[HSE06@PBE] 1T-tin diselenide (space group P-3m1, No. 164), nanosheet, 2-layer stack: electron affinity (EA) = 5.14 eV [expt.: SnSe2 (P-3m1): electron affinity 5.18 eV (n-type)]